Computed values

Crystal & System & Method & Remark & Ga segregation energy relative to the film center, negative when favorable [eV per Ga] \\
\hline
a free-standing (101) film of 6 cation layers cut from anatase (I41/amd) TiO2 & 2×1 cell, bare, doped with 2 Ga for Ti and 1 O vacancy per 39 Å² cell, dopants in the second cation layer & r2SCAN on r2SCAN+rVV10 geometries & the same calculation in r2SCAN+rVV10 missed its lab check & -0.003 \\
a free-standing (001) film of 6 cation layers cut from polar orthorhombic (Pca21) Hf0.5Zr0.5O2 & polar axis c, Hf and Zr in alternate planes, 1×2 cell, with 2 × (OH⁻ added on the positive face and H⁺ added on the negative face), doped with 2 Ga for Hf and 1 O vacancy per 53 Å² cell, dopants in the outermost cation layer at the polarization's negative face & r2SCAN on r2SCAN+rVV10 geometries & the same calculation in r2SCAN+rVV10 missed its lab check; includes a lasting rearrangement of the host; the doped film is only metastable with the dopants in the middle; includes a lasting rearrangement of the host with the dopants in the middle; includes a rearrangement of a face with the dopants in the middle & -0.774 \\